## Cd6Hg2PS7 [Imm2], far pair
DFT-r2SCAN results
length of lattice vector a: 8.274 Å
b lattice parameter: 8.174 Å
cell parameter along the c axis: 24.11 Å
d_min(P–P): 7.197 Å

## Mg3Cd3S5Se [No. 6], Bi(Mg) defect (site 3 of 3), on 1 of 6 sublattice sites
DFT-r2SCAN results
length of lattice vector a: 7.267 Å
b lattice parameter: 4.112 Å
cell parameter along the c axis: 10.22 Å
average distance from the impurity site to the 4 nearest atoms: 2.820 Å
ΔV_atom/V_atom: 3.581 %

## Ni8Sn2Sb [No. 71]
DFT-r2SCAN results
length of lattice vector a: 3.681 Å
b lattice parameter: 7.289 Å
cell parameter along the c axis: 10.97 Å

## YNiB4 [No. 139]
DFT-r2SCAN results
length of lattice vector a: 7.511 Å
cell parameter along the c axis: 8.508 Å
experiment: a = 7.535, c = 8.526 Å (298 K)

## W2MoVTe8 [No. 156]
r²SCAN+rVV10 results
length of lattice vector a: 3.554 Å
cell parameter along the c axis: 28.28 Å

## PbCdSnS3 [No. 156]
DFT-HSE06 results
length of lattice vector a: 4.072 Å
cell parameter along the c axis: 9.928 Å

## CaPd2PAs [No. 107], Si(As) defect, on 1 of 9 sublattice sites
DFT-r2SCAN results
length of lattice vector a: 4.215 Å
cell parameter along the c axis: 9.957 Å
average distance from the impurity site to the 5 nearest atoms: 2.383 Å
ΔV_atom/V_atom: -0.452 %

## Co2PtNi2Al5 [P4/mmm]
DFT-r2SCAN results
length of lattice vector a: 2.816 Å
cell parameter along the c axis: 15.24 Å
ρ_calc: 7.768 g/cc
mean NN distance: 2.485 Å
shortest interatomic distance d_min: 2.457 Å

## NiAu3 [P4/mmm], Ag substituting for Au (next to 12 Au), 1 in 24
DFT-r2SCAN results
length of lattice vector a: 2.925 Å
cell parameter along the c axis: 7.346 Å
average distance from the impurity site to the 12 nearest atoms: 2.911 Å
ΔV_atom/V_atom: -0.095 %

## Y4Ni2SnGe4 [No. 2]
DFT-r2SCAN results
length of lattice vector a: 4.244 Å
b lattice parameter: 7.060 Å
cell parameter along the c axis: 8.017 Å

## RhNiSi2 [No. 99], Sb(Si) defect (next to 4 Ni, 2 Rh and 4 Si), on 1 of 16 sublattice sites
DFT-r2SCAN results
length of lattice vector a: 3.210 Å
cell parameter along the c axis: 4.939 Å
average distance from the impurity site to the 10 nearest atoms: 2.658 Å
ΔV_atom/V_atom: 2.706 %

## Ta3WCo8 [P3m1]
DFT-r2SCAN results
length of lattice vector a: 4.690 Å
cell parameter along the c axis: 7.669 Å

## Cu3Sn [No. 194], W(Sn) defect, 25% W substitution
DFT-r2SCAN results
length of lattice vector a: 5.391 Å
cell parameter along the c axis: 4.330 Å
average distance from the impurity site to the 12 nearest atoms: 2.673 Å
ΔV_atom/V_atom: -3.010 %

## In8P4As3Sb [Cm], Sn substituting for In (site 7 of 8), 1 in 16
DFT-r2SCAN results
length of lattice vector a: 28.08 Å
b lattice parameter: 4.333 Å
cell parameter along the c axis: 7.420 Å
average distance from the impurity site to the 4 nearest atoms: 2.686 Å
ΔV_atom/V_atom: 0.853 %

## Zr2FeAl3 [No. 166], Hf(Zr) defect, on 1 of 8 sublattice sites
DFT-r2SCAN results
length of lattice vector a: 5.270 Å
cell parameter along the c axis: 12.66 Å
average distance from the impurity site to the 16 nearest atoms: 3.098 Å
ΔV_atom/V_atom: -0.420 %

## La4Ga3Sn [No. 25]
DFT-r2SCAN results
length of lattice vector a: 4.297 Å
b lattice parameter: 4.673 Å
cell parameter along the c axis: 11.66 Å

## Cu2CrSe4 [No. 111]
r²SCAN+rVV10 results
length of lattice vector a: 5.377 Å
cell parameter along the c axis: 5.410 Å

## Cr2Mn [P-3m1]
DFT-r2SCAN results
length of lattice vector a: 3.957 Å
cell parameter along the c axis: 2.444 Å
ρ_calc: 7.965 g/cc
mean NN distance: 2.420 Å
shortest interatomic distance d_min: 2.415 Å

## Pt3SeS5, Al(Pt) defect (next to 6 S) in a sheet, on 1 of 9 sublattice sites
DFT-PBEsol results
length of lattice vector a: 3.548 Å
b lattice parameter: 18.45 Å
thickness between the outermost atoms: 2.679 Å
average distance from the impurity site to the 6 nearest atoms: 2.420 Å
relative change in area per atom: -0.725 %

## Pd2AuSnSb [No. 156], Pb(Sn) defect, on 1 of 6 sublattice sites
DFT-r2SCAN results
length of lattice vector a: 4.507 Å
cell parameter along the c axis: 5.681 Å
average distance from the impurity site to the 6 nearest atoms: 2.815 Å
ΔV_atom/V_atom: 0.767 %

## Ge2Si5C5Sn2 [No. 160]
DFT-r2SCAN results
length of lattice vector a: 3.425 Å
cell parameter along the c axis: 60.63 Å

## AsSe2, two-dimensional (2D) nanosheet
DFT-r2SCAN results
length of lattice vector a: 3.878 Å
b lattice parameter: 15.16 Å
thickness between the outermost atoms: 3.076 Å

## 2H β-gallium selenide, Be(Ga) defect, 6.25% Be substitution
r²SCAN+D3(BJ) results
length of lattice vector a: 3.753 Å
cell parameter along the c axis: 15.72 Å
average distance from the impurity site to the 4 nearest atoms: 2.269 Å
ΔV_atom/V_atom: -2.131 %

## Ba2Cu4SnSb3 [No. 115]
DFT-r2SCAN results
length of lattice vector a: 4.648 Å
cell parameter along the c axis: 10.88 Å

## Fe3O4 (iron(II,III) oxide) [No. 63], As(O) defect (site 2 of 3), on 1 of 24 sublattice sites
DFT-PBEsol results
remark: doubtful: the cells may differ in a second way, such as a distortion that only some of them made, so their differences needn't come from the stated change
length of lattice vector a: 2.711 Å
b lattice parameter: 9.968 Å
cell parameter along the c axis: 9.963 Å
average distance from the impurity site to the 4 nearest atoms: 2.223 Å
ΔV_atom/V_atom: 2.992 %

## MoSiC2 [No. 1]
DFT-r2SCAN results
length of lattice vector a: 3.138 Å
b lattice parameter: 5.494 Å
cell parameter along the c axis: 8.629 Å

## Fe5GaP [No. 123], Ni(Fe) defect (12-fold site), on 1 of 20 sublattice sites
DFT-r2SCAN results
length of lattice vector a: 3.648 Å
cell parameter along the c axis: 6.474 Å
average distance from the impurity site to the 12 nearest atoms: 2.573 Å
ΔV_atom/V_atom: 0.090 %

## FePd2Ni7 [No. 10], Cu(Pd) defect, on 1 of 6 sublattice sites
DFT-r2SCAN results
length of lattice vector a: 6.198 Å
b lattice parameter: 2.563 Å
cell parameter along the c axis: 7.510 Å
average distance from the impurity site to the 12 nearest atoms: 2.555 Å
ΔV_atom/V_atom: -1.232 %

## Mg2SnSiAs4 [I-4]
DFT-r2SCAN results
length of lattice vector a: 5.994 Å
cell parameter along the c axis: 11.35 Å

## Pd3NiSe4 [No. 84], Cr(Pd) defect (site 1 of 2), on 1 of 12 sublattice sites
DFT-r2SCAN results
length of lattice vector a: 6.742 Å
cell parameter along the c axis: 6.867 Å
average distance from the impurity site to the 4 nearest atoms: 2.521 Å
ΔV_atom/V_atom: 0.574 %

## CaAlTaO5 [C2/c], Hg substituting for Al, 1 in 4
DFT-r2SCAN results
length of lattice vector a: 6.759 Å
b lattice parameter: 9.112 Å
cell parameter along the c axis: 7.518 Å
average distance from the impurity site to the 4 nearest atoms: 2.140 Å
ΔV_atom/V_atom: 3.708 %

## hcp yttrium, Zr(Y) defect, on 1 of 36 sublattice sites
DFT-r2SCAN results
length of lattice vector a: 3.670 Å
cell parameter along the c axis: 5.674 Å
average distance from the impurity site to the 12 nearest atoms: 3.532 Å
ΔV_atom/V_atom: -1.013 %